Pd4Au5, (100) film, about 8 Å thick ({110} on the underlying cubic axes), with Cu for the outermost Au; DFT-r2SCAN; DOS within ~0.2 eV of EF: 0.660 states/eV per atom
tetragonal ZrV2Ga4 (I4/mmm); r2SCAN+D3(BJ)-ATM; ΔEf: -0.49 eV per atom
LuHCl, F on the H site (FH) in a sheet, 1 in 8; r2SCAN+rVV10; energy of substitution: -3.90 eV
rhombohedral Mg2YPd4Al (R-3m), (11-20) surface plane, 11.3 Å film; DFT-r2SCAN; DOS within ~0.2 eV of EF: 0.456 states/eV per atom